Calculated properties

1. NaAg2NbTe4 (space group I-42m): GGA-PBE (remark: doubtful: it includes the strain energy of another functional's geometry) E_f -0.26 eV per atom
2. HfZr2N3 (space group P-6m2): GGA-PBEsol cell parameter a 3.148 Å, unit cell dimension c 16.27 Å, density 9.587 g/cc, avg. NN distance r_NN 2.263 Å, d_min(Hf–first shell) 2.257 Å, distance from Hf to its farthest first-shell neighbor 2.260 Å